[HSE06@PBE] GeSe (germanium monoselenide), 2D sheet: CBM depth below vacuum = 3.14 eV
[MACE-MPA-0 (machine-learned potential)] gold aluminum selenide AuAlSe2, 2D sheet, +1.5% biaxial strain in its plane (remark: doubtful: it relaxed to a cell whose proportions differ from the given one's by over 8%): lowest optical-branch frequency at the BZ center (negative for an imaginary mode) = 44.87 cm⁻¹
[PET-MAD-S 1.6 (machine-learned potential)] Y-Hf-Zr compound YHf2Zr (P-6m2, no. 187) (remark: without LO-TO splitting): maximum zone-center phonon frequency (no LO-TO splitting) = 154 cm⁻¹
[PBE] Cu2PbPAs (P4mm), at 8 GPa: a = 3.629 Å, lattice parameter c = 7.260 Å, density ρ = 7.643 g/cc, average nearest-neighbor distance = 2.467 Å, minimum first-shell distance around P = 2.366 Å, distance from phosphorus to the furthest atom in its first coordination sphere = 2.366 Å